| compound | system | functional | remark | result |
|---|---|---|---|---|
| Mo2N(001) slab (β phase, Mo/N termination) with MoO(NH3) adsorbed | - | optB88-vdW//rev-vdW-DF2 | the same calculation in rev-vdW-DF2 missed its lab check | formation energy taking Mo(s), NH3(g), H2O(g) and H2(g) as the reference states -1.29 eV |
| CCCC on Al-terminated θ-CuAl2(001) | - | rev-vdW-DF2 | this method missed its lab check | ΔE_f [CH4(g)/H2(g) reference] 7.26 eV |
| one added water molecule (whole or as two hydroxyls) in amorphous In-Zn oxide (In:Zn = 1:3) | mean over sites beside voids, Fermi level at the conduction band minimum, against water vapour | r2SCAN meta-GGA | a learned potential made the glass; not checked against measurements, and a related check on crystals missed; without dispersion | formation energy (charge 0, as two hydroxyls) -1.05 eV |
| PO(ads) on Rh(211) | - | rev-vdW-DF2 | this method missed its lab check | reaction energy to form it from the gases H2O, PH3 and H2 -2.72 eV |
| molecular O2 trapped interstitially in an amorphous In/Ga/Zn oxide, In:Ga:Zn = 2:1:2 | void-edge site that at charge 0 holds triplet O2 bound end-on to Zn, O–Zn = 2.36 Å, distal O not bonded to a metal, Fermi energy at the conduction band bottom, O2 gas as reference | HSE06 (relaxed in HSE06) | a learned potential made the glass; not checked against measurements, and a related check on crystals missed; without dispersion; one site in one model | E^f (q = 0) 1.37 eV; E^f (q = -1) 0.97 eV; E^f (q = -2) 0.77 eV |
| an interstitial N2 molecule in amorphous In-Ga-Zn oxide (In:Ga:Zn = 2:1:3) | at a site beside a void where it rests at charge 0 as an N2 molecule, with N bonded to no metal, and N bonded to Zn at 2.48 Å, Fermi level at the conduction band minimum, against N2 gas | DD-PBE0 | a learned potential made the glass; not checked against measurements; without dispersion; one site in one model | E^f (q = 0) 2.17 eV |
| cyclo[CH2CH2CH2CH2CH] adsorbed on Si-terminated NiSi2(111) | - | RPBE//rev-vdW-DF2 | the same calculation in rev-vdW-DF2 missed its lab check | ΔE_f [CH4(g)/H2(g) reference] 4.38 eV |
| iPr-amd adsorbed on Cu(111) | iPr-amd: N,N'-diisopropylacetamidinate | RPBE//rev-vdW-DF2 | the same calculation in rev-vdW-DF2 missed its lab check | reaction energy to form it from the gases CH4, NH3 and H2 9.35 eV |
| Ta(NH2)I* on the N-terminated ε-TaN(10-11) surface | - | rev-vdW-DF2 | this method missed its lab check | formation energy taking Ta(s), HI(g), NH3(g) and H2(g) as the reference states -3.23 eV |
| CH3C(C)C(CH2)CH3* on mixed Ru/Si-terminated RuSi(110) (CsCl structure) | - | r2SCAN+rVV10//rev-vdW-DF2 | the same calculation in rev-vdW-DF2 missed its lab check | ΔE_f [CH4(g)/H2(g) reference] 6.07 eV |
| O* on Ir(111) with 5.8 pre-adsorbed CO* per nm² | surface cell area 1.03 nm² | rev-vdW-DF2 | this method missed its lab check on clean surfaces | ΔE_f [H2O(g)/H2(g) reference] 0.49 eV; ΔE_ads relative to the clean surface (positive = weaker adsorption) 0.05 eV |
| near-interface oxygen vacancy in a-SiO2/a-InGaZnO4, structural model 2 | site with 2 In and 1 Si neighbors in amorphous InGaZnO4, 0.5 Å away from interface 2, electron chemical potential at the a-InGaZnO4 VBM, with respect to O2 molecules | HISS | one site in one model; not checked against measurements | defect formation energy E_f for q = +1 2.94 eV; defect formation energy E_f for q = 0 5.23 eV |
| cyclo[CCHCHCHCHCH]* on Si-terminated hexagonal MoSi2(10-11) | - | RPBE//rev-vdW-DF2 | the same calculation in rev-vdW-DF2 missed its lab check | ΔE_f [CH4(g)/H2(g) reference] 7.36 eV |
| atomic H adsorbed on Ni/Si-terminated NiSi(111) precovered with 13.0 Si per nm² | 1.16 nm² cell | optB88-vdW//rev-vdW-DF2 | the same calculation in rev-vdW-DF2 missed its lab check on clean surfaces | formation energy referenced to gas-phase H2 -0.49 eV; ΔE_ads relative to the clean surface (positive = weaker adsorption) 0.13 eV |
| adsorbed CH3CH on Si-terminated TaSi2(10-12) | - | r2SCAN+rVV10//rev-vdW-DF2 | the same calculation in rev-vdW-DF2 missed its lab check | ΔE_f [CH4(g)/H2(g) reference] 1.32 eV |
| interstitial H in the SiO2/Si(111) interface region | 2.0 Å into the amorphous SiO2 from interface 2, bonded to 1 O at charge +1, bonded to 1 H at charge -1, Fermi level at the VBM of Si, against H2 molecules | HISS | one site in one model; the defect moves or rebonds away from this site; not checked against measurements | defect formation energy E_f for q = 0 1.34 eV; defect formation energy E_f for q = -1 2.68 eV |